CCHCHCHO on Mo(321) / r2SCAN+rVV10//rev-vdW-DF2 (remark: the same calculation in rev-vdW-DF2 missed its lab check) / formation energy (against CH4(g), H2O(g) and H2(g)): 2.55 eV
ZB ZnO containing 25% beryllium (cation basis), zero external stress, random alloy modelled by one Zn36Be12O48 SQS / HSE06 on r2SCAN+rVV10 geometries (remark: this method missed its lab check) / calculated band gap (counting any defect levels): 3.3 eV
bare Cu(111) vs. a-SiO2 (4.1 OH/nm²), initial uptake of (cyclopentadienyl)trimethoxohafnium after the inhibitor (dimethylamino)trimethylsilane (100 Pa; a layer with a one-molecule gap in each cell wherever it stays), precursor pressure at the surface 10 Pa / transition-state theory on optB88-vdW//r2SCAN+rVV10 (no better than guessing on published processes) (remark: r2SCAN+rVV10 missed its lab check on sticking probabilities; first steps on ideal surfaces, not a film's selectivity; one patch of a glass that a learned potential made; the limits are for a further step that takes 1 s or no time; the slab has a lower form; this approach missed its lab check on selectivity; uptake on SiO2 is rough) / lower limit of log10 of the uptake rate on Cu(111) over that on SiO2 (150 °C): -5.9 / lower limit of log10 of the uptake rate on Cu(111) over that on SiO2 (250 °C): -7.2 / upper limit of log10 of the uptake rate on Cu(111) over that on SiO2 (150 °C): -4.2 / upper limit of log10 of the uptake rate on Cu(111) over that on SiO2 (250 °C): -3.6
amorphous MoO3 with 4.1 OH per nm² (a model of molybdenum's native oxide), carrying the product of O-H* + MoO2Cl2 → O-MoO2Cl* + HCl, reaction MoO2Cl* + H2 → MoHO2* + HCl, in-plane cell area 1.46 nm² / optB88-vdW//r2SCAN+rVV10 (remark: not checked against measurements; an approximate top, which may be no true saddle; one patch of a glass that a learned potential made; the precursor's own reaction is doubtful) / activation barrier (from the adsorbed state): 1.34 eV / transition-state energy (relative to the separated reactants): 1.27 eV